When Mg<sub>2</sub>CdO<sub>3</sub> [P-3m1] is calculated with HSE06, the calculated band gap is 3.64 eV.
We ran r2SCAN on Ba2NbSnO6 [Fm-3m] and found that its volume is 14.9 Å³/atom.
When LaZrSi [P4/nmm] is calculated with rev-vdW-DF2, the density of states within about 0.2 eV of the Fermi level is 1.312 states/eV per atom.
When CsRbK<sub>2</sub>OI<sub>2</sub> [I4mm] is calculated with r2SCAN+D3(BJ), the static permittivity is 6.1.
We ran r2SCAN on Sr<sub>3</sub>PtO<sub>4</sub> [I4/mmm] (remark: without LO-TO splitting) and found that its top optical phonon is 683 cm-1.
When RbCl3 [R-3m] (on the lattice of KCl3) is calculated with DD-r2SCANH, the calculated smallest direct gap is 6.319 eV.
When ordered Mg<sub>1.5</sub>Zn<sub>0.5</sub>CuO<sub>3</sub> [Pm] is calculated with r2SCAN+rVV10, the volume is 11.6 Å³/atom.
We ran PBEsol on Hf<sub>2</sub>Zr<sub>4</sub>Ga<sub>3</sub>O<sub>3</sub> [P1] and found that its bulk modulus is 153 GPa.